Rb2NaAl6F21 (C2), F vacancy, site 4c at 0.14 0.72 0.12 by r2SCAN with HSE06 band edges (remark: By its imaginary polar vibration the perfect crystal would distort at 0 K, and these numbers are for the undistorted form) -> (+/0) thermodynamic transition level above the valence band edge 7.29 eV, (+/0) thermodynamic transition level below the conduction band edge 2.28 eV, (0/-) thermodynamic transition level above the valence band edge 8.39 eV, (0/-) thermodynamic transition level below the conduction band edge 1.17 eV
orthorhombic Cu2SiS3 (Cmc21), Si on the Cu site (SiCu) by r2SCAN with HSE06 band edges (remark: further charges may be stable) -> (3+/+) thermodynamic transition level above the valence band edge 0.29 eV, (3+/+) thermodynamic transition level below the conduction band edge 2.10 eV, (+/-) thermodynamic transition level above the valence band edge 1.55 eV, (+/-) thermodynamic transition level below the conduction band edge 0.84 eV
orthorhombic Sr2ZrO4 (Pbam), La substitutional on Sr (LaSr) by r2SCAN with HSE06 band edges (remark: further charges may be stable) -> (+/0) thermodynamic transition level above the valence band edge 4.60 eV, (+/0) thermodynamic transition level below the conduction band edge 0.51 eV
filled skutterudite CeFe4P12 (Im-3), P vacancy by r2SCAN with HSE06 band edges -> (2+/+) thermodynamic transition level above the valence band edge 0.40 eV, (2+/+) thermodynamic transition level below the conduction band edge 0.75 eV